First-principles data

| Crystal | Symmetry | Method | B0 [GPa] |
|---|---|---|---|
| Li9NSe3 | No. 221 | MACE-MPA-0+D3(BJ) (machine-learned potential) | 54 |